DFT results

orthorhombic F5 K1 Sb1 Tl1 (Cmcm) by HSE06 hybrid DFT → computed least direct gap 5.02 eV
triclinic O7 Sc2 Si2 (P$\bar{1}$) by HSE06 hybrid DFT → computed least direct gap 6.61 eV